Computed values

PBEsol gives ordered Pd2Ge0.75Si0.25 (P-6m2, no. 187) a ΔHf of -0.47 eV per atom.

PBE gives Nb5Cr4Ni4Ge (I4/mcm, no. 140) a ΔHf of 0.01 eV per atom.

rev-vdW-DF2 gives SnGe4STe4 (R3m) a ΔHf of -0.19 eV per atom.

PBEsol gives Pb2ZrSnO6 (Fm-3m, no. 225) a ΔHf of -2.02 eV per atom.